DFT results

With r2SCAN+rVV10, we obtain for Al2SnO5 (P-3m1) a formation energy of -2.51 eV per atom.
With r2SCAN+rVV10, we obtain for RuSiO5 (P1) a formation energy of -1.80 eV per atom.
With r2SCAN+U+rVV10, we obtain for Sn$_2$VO$_6$ (P4$_2$/mnm) a formation energy of -2.13 eV per atom.
With r2SCAN+rVV10, we obtain for Ag$_2$Ge$_2$RuS$_5$ (P1) a formation energy of -0.32 eV per atom.
With DFT-PBEsol, we obtain for FePd$_3$Si$_2$ (P2$_1$/m) a formation energy of -0.61 eV per atom.
With DFT-r2SCAN, we obtain for Mn3RuH (P4/mmm) a formation energy of -0.05 eV per atom.
With r2SCAN+rVV10, we obtain for Ga$_2$O$_2$(SeO$_3$) (C2/m) a formation energy of -1.60 eV per atom.
With r2SCAN+rVV10, we obtain for BiTi$_2$O$_6$ (P$\bar{3}$1m) a formation energy of -2.63 eV per atom.
Calculations on Ga$_2$NbO$_5$ (P$\bar{1}$) with DFT-r2SCAN yield a formation energy of -2.25 eV per atom.
Calculations on Sr2CrRuO6 (R-3) with DFT-r2SCAN yield a formation energy of -2.43 eV per atom.
Calculations on Y$_6$TiF$_{22}$ (P$\bar{1}$) with r2SCAN+rVV10 yield a formation energy of -4.35 eV per atom.
Calculations on TaWO5 (P21/c) with r2SCAN+U yield a formation energy of -2.63 eV per atom.
With DFT-r2SCAN, we obtain for Nb$_3$N$_2$ (P6$_3$22) a formation energy of -0.95 eV per atom.
With DFT-r2SCAN, we obtain for VTlH (Pmm2) a formation energy of -0.14 eV per atom.
Calculations on K2Ba4Hf4RuOsO18 (P2/m) with DFT-r2SCAN yield a formation energy of -2.93 eV per atom.
With DFT-r2SCAN, we obtain for B20 rhodium monosilicide a formation energy of -0.81 eV per atom. Measurements on RhSi (P213) find a formation enthalpy of -122.17 kJ/mol.
Calculations on CrCo6Ga (Fm-3m) with DFT-r2SCAN yield a formation energy of 0.09 eV per atom.
With DFT-r2SCAN, we obtain for Ti$_2$RuO$_6$ (P$\bar{3}$1m) a formation energy of -2.49 eV per atom.
Calculations on Be$_{37}$Si$_5$P$_{26}$ (C222) with SCAN yield a formation energy of -0.30 eV per atom.
With r2SCAN+rVV10, we obtain for FeGa$_3$O$_6$ (R3m) a formation energy of -1.90 eV per atom.
Calculations on PdSe$_2$O$_7$ (I4/m) with vdW-DF-cx yield a formation energy of -0.42 eV per atom.
Calculations on Sn3N2 (P-3m1) (no spin) with r2SCAN+rVV10 yield a formation energy of 0.07 eV per atom.
Calculations on Mg3O2Se (I4/mmm) with r2SCAN+rVV10 yield a formation energy of -2.42 eV per atom.
With DFT-r2SCAN, we obtain for In13P11S3 (P3) a formation energy of -0.43 eV per atom.